TASK on r²SCAN+rVV10 geometries predicts that a shorted capacitor of wurtzite Al0.67Sc0.33N (0001) between Pt(111) electrodes (8 cation planes thick, ordered alloy with zigzag chains of the rarer cation, fcc Pt strained to fit the film, abrupt single-domain model, with W in place of the metal of the electrode's first plane at its top interface, polarized away from the top interface) (remark: not checked against measurements) has an electric field in the film perpendicular to the interfaces (positive in the polarisation direction) of 10.1 MV/cm. r²SCAN+rVV10 predicts that a shorted capacitor of polar (Pca21) Hf0.5Zr0.5O2 (111) between Pt(111) electrodes (6 cation planes thick, ordered alloy, fcc Pt strained to fit the film, abrupt single-domain model, polarization counted from cubic fluorite, with 1/2 H added for each outermost cation at its top interface, polarized away from the top interface) (remark: not checked against measurements) has an electric field in the film perpendicular to the interfaces (positive in the polarisation direction) of 1.7 MV/cm. TASK on r²SCAN+rVV10 geometries gives a short-circuited capacitor of (100)-oriented tetragonal HfO2 (space group P42/nmc) with (0001)-oriented ruthenium electrodes (8 cation planes thick, clamped to the polar phase's lattice, pseudocubic indices, fourfold axis in the plane along the polar phase's long axis, hcp Ru strained to fit the film, abrupt single-domain model) (remark: not checked against measurements; the electrode is strained by up to 6.4%; the film's middle turned polar) an absolute value of the out-of-plane field Ez in the film of 2.6 MV/cm. r²SCAN+rVV10 gives a short-circuited TiN(111)/Hf0.5Zr0.5O2(001)/TiN(111) capacitor with a polar Pca2_1 film and N-terminated electrodes (10 cation layers, ordered alloy, rock-salt TiN strained to match the film, abrupt interfaces, single domain, polarization referenced to cubic fluorite) (remark: not checked against measurements; an electrode reconstructed) an electric field in the film perpendicular to the interfaces (positive in the polarisation direction) of 7.4 MV/cm.